According to r2SCAN with HSE06 band edges, an As interstitial (As_i) in zircon-type HfSiO4 (remark: a lower state may be missing; a charge may not be stable; an unsure finite-size correction; the carriers may be the host's own; the host's gap may be too narrow; the carriers probably lie mostly on the host's atoms) has a (5−/3−) charge transition level above the VBM of 7.10 eV and a (5−/3−) charge transition level below the CBM of 0.14 eV.
At the LAK on r2SCAN geometries level, an O atom (bonded to 1 In and 2 Ga; 3.74 Å from the defect) at an O vacancy holding one H (charge +1; as H on metal; the missing O was bonded to 1 In and 2 Ga; nearest metals Ga at 1.9 Å, In at 2.3 Å, Ga at 2.8 Å, In at 3.5 Å and In at 3.6 Å) in In-Ga-O in the amorphous phase (In:Ga at. ratio 1:1) (remark: such values missed their lab check; a learned potential made the glass) shows a ¹⁷O NMR quadrupolar coupling parameter C_Q of 3.74 MHz.
At the G0W0@r2SCAN + r2SCAN relaxation energies level, interstitial Co in MgAl2O4 spinel (space group Fd-3m) (remark: a lower state may be missing; less sure for a partly filled d or f shell; the host's gap may be too narrow; not converged with the cell's size; not checked against measurements) shows a (−/0) charge transition level above the VBM of 7.68 eV.
According to r2SCAN+rVV10, cation-deficient wurtzite Zn0.67Mg0.33O with 2.08% of cation sites vacant to compensate Zr on 2.08% of cation sites (no applied stress, one quasirandom Zn30Mg16ZrO48 supercell, single-domain homogeneous reversal by way of the h-BN-type structure) (remark: this method missed its lab check; real films switch at far lower fields) has an E_c,int from the path's maximum slope, forward direction of 4.9 MV/cm and an intrinsic coercive field from the maximum slope of the switching path, backward of 7.0 MV/cm.
According to ωB97M-V//r2SCAN+rVV10, the etch step *TiCl2 + HCl(g) → *TiCl2-Cl + H (on 1 O) (HCl splitting its H-Cl bond; once the site has reacted with 2 HCl) on adsorbate-free anatase TiO2(001) (A = 1.28 nm² per surface cell) (remark: not checked against measurements; the reference surface relaxed to a lower form; the surface is metastable, as it has a lower form) has an adsorption energy of the unreacted molecule (negative = exothermic) of -0.28 eV and an E(product) − E(separated reactants) of -0.77 eV.
According to ωB97M-V//ωB97X-D3(BJ), the insertion reaction SiH(CH3)3 + SiHCl → CH3SiH(CH3)SiHClCH3 in the gas phase (remark: this method missed its lab check on activation energies) has a ΔH‡(298 K) relative to separated reactants on the singlet surface of 71.7 kJ/mol.
According to binary-encounter-Bethe (BEB) theory on G0W0 levels//ωB97X-D3(BJ), gaseous YBr (name: yttrium monobromide) (remark: not checked against measurements) has an ionization rate constant K_iz for Maxwellian electrons at T_e = 2 eV of 2.6e-15 m³/s, an ionization rate constant K_iz for Maxwellian electrons at T_e = 3 eV of 1.1e-14 m³/s, an ionization rate constant K_iz for Maxwellian electrons at T_e = 5 eV of 4e-14 m³/s and an ionization rate constant K_iz for Maxwellian electrons at T_e = 10 eV of 1.3e-13 m³/s.
At the r2SCAN+rVV10 level, O-covered diamond(100) at 7.9 O atoms/nm², starting from the clean (2×1) symmetric-dimer surface (A = 1.01 nm² per surface cell) (remark: a rebuilt layer, which a real surface needn't reach; from a provisional projection; r2SCAN+rVV10's magnetism here may be an artefact) shows an average ICOHP of the O-C bonds for added O coordinated to 2 C of -11.49 eV.
According to hybrid DFT (HSE06), the Zn–W complex (Zn_Ga–W_In) in InGaZnO4 (space group P2/m, No. 10) (Ga and Zn ordered in rows, charge +1, spin 1/2, on the In site with 6 O at a mean 2.19 Å, about C1 symmetry, nucleus: O with 1 W at 2.03 Å, 1 Zn at 2.04 Å and 2 In at 2.21 to 2.24 Å, 2.03 Å from the atom with the most spin) has a smallest-magnitude principal value of the ¹⁷O hyperfine tensor of 2.00 MHz, a principal component of A(¹⁷O) with the second-largest magnitude of 3.00 MHz, a largest-magnitude principal value of the ¹⁷O hyperfine tensor of -12.4 MHz and an A_iso^core(¹⁷O) of 2.08 MHz.
According to hybrid DFT (HSE06), an Ag atom occupying a Ge lattice site (Ag_Ge) in rutile GeO2 (charge -1, spin 1, about D2h symmetry, nucleus: O with 2 Ge at 1.82 Å and 1 Ag at 2.04 Å, 2.04 Å from the atom with the most spin, mean of 2 alike) has a smallest-magnitude principal value of the ¹⁷O hyperfine tensor of -46.0 MHz, a principal component of A(¹⁷O) with the second-largest magnitude of -46.4 MHz, a largest-magnitude principal value of the ¹⁷O hyperfine tensor of -81.3 MHz and an A_iso^core(¹⁷O) of 8.77 MHz.
At the DFT (r2SCAN) level, Al3Sc (space group Pm-3m) (L12 structure, in compression along [100], other stresses relaxed) shows a transverse strain along [010] at 11% compressive strain of 3.4 %, a transverse strain along [010] at 11.4% compressive strain of 3.6 %, a transverse strain along [010] at 12% compressive strain of 4.1 % and a transverse strain along [010] at 14% compressive strain of 6.6 %.
At the r2SCAN-D4//ωB97X-D3(BJ) level, the gas-phase dissociative electron attachment e⁻ + MoCl5(OSiMe3) → MoCl5 + OSiMe3⁻ (remark: not checked against measurements) shows a reaction threshold energy from thermochemistry at 0 K of -0.01 eV.
According to HSE06 on r2SCAN geometries, an In atom (bonded to 5 O; 2.97 Å from the defect) at two interstitial H from a split H2 (charge 0; as one H on metal and a hydroxyl; the metals nearest to either H are Zn at 1.7 Å, Zn at 2.0 Å, In at 2.5 Å, In at 2.6 Å and In at 2.6 Å) in amorphous In-Ga-Zn oxide (In:Ga:Zn = 5:1:3) (remark: such values missed their lab check, which had only other elements; a learned potential made the glass) has a ¹¹⁵In C_Q of 133 MHz.
At the DFT (LDA) level, Pca21 HfO2 with Se replacing 1.56% of the anions (zero stress, Hf32O63Se supercell, homogeneous switching with the polar and spacer layers exchanging roles) (remark: not checked against measurements) shows a polarization switching barrier of 116.0 meV per formula unit, a relative energy of the reversed state (initial state = 0, dopants not redistributed) of 29.6 meV per formula unit and a half the switched polarization along c of 55.4 μC cm⁻².
At the r2SCAN+rVV10 level, the band of the bend of CH bonded to two C and Mo (the 3rd highest in wavenumber of 3 such; 2 modes per cell) at the reacting site after the step C5H5* → C5H4* + H* (earlier: Cp is adsorbed alone) on adsorbate-free Mo(110) (A_cell = 1.1 nm²) (remark: not checked against measurements; the product may have lower forms) shows a per-cell infrared absorption intensity for light polarized normal to the surface of 16 km/mol.
According to hybrid DFT (HSE06), interstitial H near the interface of amorphous La2O3 on amorphous SiO2 (4.2 Å into the amorphous SiO2 from interface 1, bonded to 1 O at charge +1, bonded to 1 Si at charge -1, Fermi level at the VBM of amorphous La2O3, against H2 molecules) (remark: one site in one model; not converged with the cell's size; its depth differs with its charge; not checked against measurements) has an E^f (q = +1) of -2.12 eV.
At the DFT (r2SCAN) level, a Zn atom (bonded to 4 O at 1.94 to 2.03 Å) (the higher in coupling of 2 such) in Ga-Zn-O in the amorphous phase (Ga:Zn at. ratio 1:2) (defect-free, melt-quenched sample 5) (remark: such values missed their lab check; a learned potential made the glass) shows a ⁶⁷Zn quadrupolar coupling constant C_Q of 20.8 MHz and an EFG asymmetry parameter η of 0.57.
At the hybrid DFT (HSE06) level, a vacant O site with NH introduced, near the interface of amorphous HfO2 on amorphous In2O3 (5.4 Å into the a-HfO2 from interface 1) (remark: one site in one model; the passivant doesn't stay bonded at the defect; its depth differs with its charge) shows a net magnetic moment (spin only) in charge state +6 of 0.00 μB.
According to DFT (r2SCAN), rs-GaN with 25 cation% Mg and 25 cation% Sn (zero stress, one Ga24Mg12Sn12N48 special quasirandom structure (SQS)) (remark: the same calculation in r2SCAN+rVV10 missed its lab check) has a relative energy with respect to the wurtzite phase of 445.4 meV per formula unit.
At the DFT (LDA) level, perovskite SrHfO3 with 1 C for Hf in 8 formula units (stress-free, space group P1, pseudocubic axes a ≤ b ≤ c) (remark: not checked against measurements) shows a cell parameter a of 4.022 Å, a lattice constant b of 4.024 Å, a c-axis lattice constant of 4.041 Å, a V_cell/Z of 65.39 Å3, an avg. ∠M–X–M (X = anion linking MX₆ octahedra) of 153.9 ° and a maximum lattice angle deviation from 90° of 1.1 °.
At the r2SCAN+rVV10 level, an isolated slab with 6 metal-atom layers built from bulk ferroelectric Pca21 HfO2 in the (001) orientation (polar axis ∥ c, per 1×2 cell of 52 Å²: 2 OH⁻ on the positive face, 2 H⁺ on the negative face, 2 La-for-Hf substitutions, 1 O vacancy, with La in the surface cation layer at the negative end of the polarization) (remark: not checked against measurements; includes a lasting rearrangement of the host) shows a mean Δ bond vector, doped vs undoped, cation layer 1 from the positive end of the polarization of 0.01 Å, a mean Δ bond vector, doped vs undoped, cation layer 2 from the positive end of the polarization of 0.02 Å, a mean Δ bond vector, doped vs undoped, cation layer 3 from the positive end of the polarization of 0.04 Å, a mean Δ bond vector, doped vs undoped, cation layer 4 from the positive end of the polarization of 0.17 Å, a mean Δ bond vector, doped vs undoped, cation layer 5 from the positive end of the polarization of 0.45 Å and a mean Δ bond vector, doped vs undoped, cation layer 6 from the positive end of the polarization of 0.96 Å.
At the DFT (PBEsol) level, polar orthorhombic (Pca21) ZrO2 with Al on 6.25% of the cation sites and W on 3.12% of the cation sites (stress-free, one quasi-random Zr29Al2WO64 cell, uniform polarization reversal with the polar and spacer layers swapping roles) (remark: not checked against measurements) shows a polarization switching barrier of 21.7 meV per formula unit, a relative energy of the reversed state (initial state = 0, dopants not redistributed) of 7.5 meV per formula unit and a half the switched polarization along c of 42.2 μC cm⁻².
At the ωB97M-V/SMD//B3LYP-D4 level, Si-H oxidation of SiH3-H by H2SO5(aq) (concerted oxidation pathway, 3 extra explicit waters, 1 mol L⁻¹ pre-associated etchant) (remark: this method missed its lab check; B3LYP-D4 and ωB97M-V disagree, so the saddle may be misplaced; probably too high, as this functional overestimates saddles with a long O-O bond) shows a gas-phase electronic energy component of the Gibbs free energy of activation at 25 °C of 127.1 kJ/mol, a contribution of implicit solvation to the free energy of activation at 25 °C of -8.0 kJ/mol, a zero-point correction to the Gibbs free energy barrier at 25 °C of -4.1 kJ/mol, a thermal enthalpy term in the activation free energy at 25 °C of 0.8 kJ/mol and an entropic contribution (−TΔS‡) to the Gibbs free energy of activation at 25 °C of 38.3 kJ/mol.
At the PBE0-D3(BJ)/SMD//B3LYP-D4 with no outer waters level, the aqueous equilibrium [Te(HPO4)(OH)5]⁻ + H3PO4 ⇌ [TeO(H2PO4)2(OH)3]⁻ + H2O (ligand, in any protonation state: phosphate) (remark: not checked against measurements, and ωB97M-V/SMD's mean absolute error on binding constants is 9.3 log units) shows a base-10 logarithm of the equilibrium constant at 25 °C of 2.9.
According to hybrid DFT (HSE06), Er on Ti's site in cubic SrTiO3 (space group Pm-3m) (with the pure elements as reservoirs) (remark: a hybrid suits this metal reservoir poorly; the guest's 4f shell is frozen; not checked against measurements) has a defect formation energy E^f for a mid-gap Fermi level of 2.07 eV, a stable charge state q at midgap E_F of -1 e, a formation energy (charge +1, Fermi level at VBM) of 2.54 eV and a formation energy (charge -1, Fermi level at VBM) of 3.74 eV.
At the PBEsol on r2SCAN+rVV10 geometries level, a shorted capacitor of wurtzite Al0.86B0.14N (0001) between Ti(0001) electrodes (8 cation planes thick, ordered alloy with zigzag chains of the rarer cation, hcp Ti strained to fit the film, single domain) (remark: not checked against measurements; an electrode reconstructed; an interface reacted) shows an E_z in the film (+z along the out-of-plane polarization) of 0.1 MV/cm.
At the ωB97M-V//r2SCAN+rVV10 level, H2Se adsorbate on a bare m-ZrO2(-111) slab (coverage 0.75 per nm², reacted: split into SeH (on Zr) and H (on O), 1 Se-H bond opened) (remark: not checked against measurements; other products may be lower) shows an energy change on reactive adsorption of the gas-phase molecule (negative if exothermic) of -1.73 eV.
According to r2SCAN+rVV10 on r2SCAN geometries, one impact of a neutral 35 eV Ar atom on Si3N4 (amorphous, with F and NH, rearranged) (incident along the surface normal, aim point 0.1 Å from the topmost Si, trajectory 0.69 Å from F (0.6 Å above the top) and 0.10 Å from Si (0.8 Å below the top), T = 0 K) (remark: not checked against measurements; a longer run might end differently; one trajectory, not a mean; a learned potential made the glass) has an energy of the relaxed post-impact slab and all outgoing species at rest, relative to the initial slab plus the isolated projectile of 2.72 eV.
According to r2SCAN+rVV10, monoclinic (P21/c) Hf0.5Zr0.5O2 with Y on 6.25% of cation sites and H on 3.12% of anion sites (zero stress, one Hf15Zr15Y2O62H2 special quasirandom structure (SQS)) (remark: not checked against measurements) has a shortest pseudocubic lattice parameter of 5.134 Å, a length of the middle pseudocubic axis of 5.203 Å and a largest of the three pseudocubic cell lengths of 5.305 Å.
According to DFT (r2SCAN), amorphous W39Si23N38 with one W atom replaced by B (mean across local environments, one per site) (remark: a learned potential made the glass) has a Bader charge on the B atom of 0.10 e, a volume assigned to boron by Bader partitioning of the charge density of 8.8 Å3, a B magmom of 0 μB and a NN distance around B of 1.50 Å.
According to ωB97X-D3(BJ), the reactant complex of the gas-phase ligand exchange ZrH2F2 + AlH3 → ZrH3F + AlH2F (singlet) has a ΔS with respect to the free reactants at 298 K and 1 bar of -144.7 J/(mol K), a Zr–Al bond length (additional bond between the reactants) of 2.66 Å, a Mayer bond order (MBO) of the additional Zr–Al bond linking the reactants of 0.52, a Zr–H bond length (additional bond between the reactants) of 2.18 Å, a Mayer bond order (MBO) of the additional Zr–H bond linking the reactants of 0.27 and a H–Al bond length (additional bond between the reactants) of 1.65 Å.
At the r2SCAN+rVV10 level, the reaction O-BCl2* + N2H4 → O-BCl(NHNH2)* + HCl (co-reactant's ligand exchange; following O-H* + BCl3 → O-BCl2* + HCl; the grafted B is bonded to one O of the surface) on α-cristobalite SiO2(101) with a single-silanol density of 4.9 nm⁻² (lateral cell size 1.63 nm²) (remark: the saddle covers only part of the step; so low a frequency is only rough) shows a lower bound for the imaginary frequency ν‡ at the saddle point of 136 cm⁻¹.